{"compound": "bare Ru(0001) surface", "system": "band of the twist of CH2 bonded to C and three Ru (mixed with the wag of CH2 bonded to C and three Ru; one mode per cell) at the reacting site before the step Et* + H* → C2H6 (earlier: C2H6 dissociates at a bond to H), cell covering 1.0 square nanometres", "method": "DFT (PBEsol)", "remark": "such values missed their lab check in r2SCAN+rVV10", "ω_harm [cm⁻¹]": 1420}